Within PBEsol, orthorhombic Pt₅Pb in Cmmm, #65 is found to have a density of states within about 0.4 eV of the Fermi level of 0.862 states/eV per atom.
Within LDA, tetragonal Pd₂Pt₂NiCu₃ in P4/mmm, #123 ((2,2) superlattice) is found to have an energy of formation of -0.08 eV/atom.
Within r2SCAN, orthorhombic ordered Ba₀.₅Sr₀.₅TiO₃ in Pmm2, #25 ((2,2) superlattice) is found to have a mean electron mass of 0.70 m_e.
NaCuMnTe2 in P3m1 was studied in BEEF-vdW, where its net moment equals 1.00 μB/atom.